An In atom (bonded to 6 O; 3.83 Å from the defect) at an O vacancy holding two H (charge 0; as two H on metals; the missing O was bonded to 2 Ga and 1 Zn; nearest metals Ga at 1.9 Å, Zn at 2.1 Å, Ga at 2.2 Å, In at 3.4 Å and Ga at 3.7 Å) in InGaZnO$_4$ (amorphous, low density, 5.24 g/cm³) was studied in LAK on r2SCAN geometries (remark: such values missed their lab check, which had only other elements; a learned potential made the glass; the sign means little, as η is near 1), where its quadrupole coupling C_Q of ¹¹⁵In equals 192 MHz.